According to r2SCAN+rVV10, bis(cyclopentadienyl)ruthenium adsorbed on a full inhibitor layer of acetic acid (bound by AcOH + OH* → C2H3O2* + H2O; 3.4 per nm²), less one molecule per cell, on amorphous SiO$_{2}$ with 4.1 OH/nm² (slab cell with a surface area of 1.45 nm²) (remark: not checked against measurements; one patch of a glass that a learned potential made; the slab has a lower form) has an E$_{ads}$ of the molecule (negative = bound) of -0.61 eV.

At the rev-vdW-DF2//r2SCAN+rVV10 level, bis(ethylcyclopentadienyl)ruthenium adsorbed on a full inhibitor layer of benzenethiol (bound by PhSH → C6H5* + S* + ½ H2; 1.9 per nm²) on bare Ru(0001) (1.57 nm² cell) (remark: not checked against measurements) shows an E$_{ads}$ of the molecule (negative = bound) of -0.77 eV.

According to rev-vdW-DF2//r2SCAN+rVV10, tris(tert-butoxy)(hydroxy)silane adsorbed on amorphous Si$_{3}$N$_{4}$ with surface densities of 4.3 NH$_{2}$ and 4.3 NH per nm² (slab cell with a surface area of 1.16 nm²) (remark: not checked against measurements; crowded by its periodic images; one patch of a glass that a learned potential made; the slab has a lower form) has an E$_{ads}$ of the molecule (negative = bound) of -1.31 eV.

According to optB88-vdW//r2SCAN+rVV10, MoCl5 adsorbed on a full inhibitor layer of 1-hexene (bound by BuCHCH2 → C6H11* + ½ H2; 3.4 per nm²), less one molecule per cell, on bare tungsten(110) (slab cell with a surface area of 1.48 nm²) (remark: not checked against measurements) has an E$_{ads}$ of the molecule (negative = bound) of -2.44 eV.